First-principles data

Q: What does PET-OMAD-S+D3(BJ) (machine-learned potential) give for wurtzite BeO (space group P63mc) (-1% biaxial strain in the (10-10) plane)?
A: The total energy per atom referenced to zero strain is 2.106 meV per atom and the average in-plane stress (tensile positive) is -5.112 GPa.

Q: What does r²SCAN give for SnCdS<sub>2</sub> (space group C2/m)?
A: The density ρ is 5.460 g/cm^3, the mean nearest-neighbour distance is 2.768 angstrom, the a is 13.18 angstrom, the unit-cell edge length b is 3.992 angstrom, the cell length c is 6.926 angstrom and the lattice angle β of the conventional cell is 99.68 deg.

Q: What does GGA-PBEsol give for AlSrNaH<sub>6</sub> (space group F-43m) ([001]–[110] shear strain: +4.5%)?
A: The total energy per atom referenced to zero strain is 1.851 meV per atom and the shear stress τ is 1.213 GPa.

Q: What does HSE12 give for TiPdAl (space group P63/mmc)?
A: The N(E) within ~0.2 eV of E<sub>F</sub> is 0.423 states/eV per atom.

Task: estimate the r²SCAN result for Cd3AsBr2Cl (space group Pm).
Answer: polycrystalline transverse sound velocity 1.167 km s⁻¹ and Debye temperature from elastic constants 119.8 K

Task: estimate the HSE result for Pb3SrTa2O9 (space group P63/m).
Answer: enthalpy of formation -2.2 eV per atom

Q: What does HSE give for Al<sub>2</sub>Sc<sub>2</sub>InN<sub>5</sub> (space group Imm2)?
A: The computed band gap E<sub>g</sub> is 3.2 eV.

Q: What does r²SCAN give for InTa<sub>8</sub> (space group I4/mmm)?
A: The N(E) within ~0.2 eV of E<sub>F</sub> is 0.918 states/eV per atom.

Q: What does PET-OMat-S (machine-learned potential) give for MoTa<sub>2</sub>N<sub>3</sub> (space group P-62c)?
A: The enthalpy of formation is -0.9 eV per atom.

Task: estimate the GGA-PBEsol result for Si<sub>5</sub>C (space group P3m1) ((0001) biaxial strain, ε = +0.8%) (remark: without LO-TO splitting).
Answer: maximum zone-center phonon frequency (no LO-TO splitting) 721 cm-1

Q: What does HSE give for AlYMgSi<sub>2</sub> (space group P3m1)?
A: The N(E) within ~0.2 eV of E<sub>F</sub> is 0.119 states/eV per atom, the polycrystalline shear modulus in the Voigt-Reuss-Hill approximation is 52.52 GPa, the E<sub>Hill</sub> is 127.5 GPa, the C11 is 145.7 GPa, the C12 is 47.88 GPa and the C13 is 37.57 GPa.

Task: estimate the GGA-PBEsol result for TiTaN<sub>2</sub> (space group Cmc2<sub>1</sub>).
Answer: lowest Γ-point phonon frequency excluding acoustic modes (imaginary reported as negative) 160.8 cm-1, electron-phonon interaction constant lambda 0.406 and electronic mean free path ℓ at 300 K 4.232 nm